DFT results

TiV2Cu (P4mm)
functional: r²SCAN
field gradient Vzz (Ti): 1.21 ×10²¹ V/m²
field gradient's asymmetry (Ti): 0.00
quadrupole coupling size (Ti): 7.20 MHz
highest NQR line (Ti): 1.54 MHz
field gradient Vzz (Cu): -2.60 ×10²¹ V/m²
field gradient's asymmetry (Cu): 0.00

Ba2SrNp3N8 (R3m)
functional: r²SCAN
field gradient Vzz (Sr): 9.24 ×10²¹ V/m²
field gradient's asymmetry (Sr): 0.00
quadrupole coupling size (Sr): 68.2 MHz
highest NQR line (Sr): 11.4 MHz